Q: What does HSE06 give for triclinic C₄H₁₂B₁₀O₄ (P1̄, #2)?
A: The computed direct band gap is 6.16 eV and the bandgap calculated with spin–orbit coupling (SOC) is 6.16 eV.

Q: What does HSE06 give for monoclinic MgSn(SO₄)₂ (C2/m, #12)?
A: The computed direct band gap is 5.62 eV, the bandgap calculated with spin–orbit coupling (SOC) is 5.33 eV and the computed min. direct gap (incl. SOC) is 5.55 eV.

Task: estimate the HSE06 result for NaRaScSi2O7 (P21/m).
Answer: computed direct band gap 6.25 eV, bandgap calculated with spin–orbit coupling (SOC) 6.20 eV and computed min. direct gap (incl. SOC) 6.25 eV

Q: What does HSE06 give for orthorhombic Sr₂MgBiSb (Cmc2₁, #36)?
A: The computed direct band gap is 1.48 eV, the bandgap calculated with spin–orbit coupling (SOC) is 0.88 eV and the computed min. direct gap (incl. SOC) is 1.08 eV.

As measured, InN (P63mc) has a band gap of 0.7 eV (300 K, direct).
Q: What does GW (G0W0@HSE06) give for w-InN?
A: The computed direct band gap is 0.90 eV, the quasiparticle weight at the valence band maximum is 0.73 and the quasiparticle renormalization factor Z at the CBM is 0.78.

Q: What does HSE06 give for Sc2AlVO6 (R3)?
A: The computed direct band gap is 3.13 eV.

Q: What does HSE06 give for C26H31N3O6 (P1)?
A: The computed direct band gap is 3.97 eV and the bandgap calculated with spin–orbit coupling (SOC) is 3.92 eV.

Q: What does HSE06 give for trigonal BiMgPaO₆ (P312, #149)?
A: The computed direct band gap is 3.38 eV, the bandgap calculated with spin–orbit coupling (SOC) is 3.21 eV and the computed min. direct gap (incl. SOC) is 3.28 eV.

Q: What does HSE06 give for orthorhombic Tm₃GaO₆ (Cmc2₁, #36) (remark: 4f levels left out)?
A: The computed direct band gap is 5.46 eV.

Q: What does HSE06 give for cubic Sr₂NiRhO₆ (Fm3̄m, #225)?
A: The computed direct band gap is 1.19 eV.

As measured, Y2S3 (monoclinic, P21/m) has a band gap of 2.58 eV.
Q: What does GW (G0W0@r2SCAN) give for orthorhombic Y₂S₃ (Pnma, #62)?
A: The computed direct band gap is 1.83 eV, the quasiparticle weight at the valence band maximum is 0.77, the quasiparticle renormalization factor Z at the CBM is 0.80, the bandgap calculated with spin–orbit coupling (SOC) is 1.83 eV and the computed min. direct gap (incl. SOC) is 1.83 eV.

Q: What does HSE06 give for orthorhombic RbTl₂PbBr₅ (Immm, #71)?
A: The computed direct band gap is 3.09 eV, the bandgap calculated with spin–orbit coupling (SOC) is 2.38 eV and the computed min. direct gap (incl. SOC) is 2.38 eV.

Q: What does HSE06 give for rhombohedral MgMnTe₂ (R3m, #160)?
A: The computed direct band gap is 3.21 eV and the bandgap calculated with spin–orbit coupling (SOC) is 2.89 eV.

Q: What does HSE06 give for triclinic Na₂HfSi₂O₇ (P1̄, #2)?
A: The computed direct band gap is 6.48 eV, the bandgap calculated with spin–orbit coupling (SOC) is 6.48 eV and the computed min. direct gap (incl. SOC) is 6.48 eV.

Q: What does HSE06 give for monoclinic Fe₂RhBr₈ (Cm, #8)?
A: The computed direct band gap is 1.56 eV.

Q: What does HSE06 give for 3R-MoS₂ (R3m, #160)?
A: The computed direct band gap is 2.14 eV and the bandgap calculated with spin–orbit coupling (SOC) is 1.40 eV.